Simulation summary

La2FeIr4Sn3 (space group P-4m2); HSE06 hybrid DFT; average volume per atom: 21.0 Å³/atom
Mo3Rh (space group Pm-3n); DFT (PBEsol); average volume per atom: 15.0 Å³/atom
CuIn3Sb2S2 (space group P-4m2); HSE06 hybrid DFT; theoretical electronic band gap: 0.20 eV
Rb2BaSn2Se4 (space group C2/m); DFT-LDA; theoretical smallest direct gap: 0.758 eV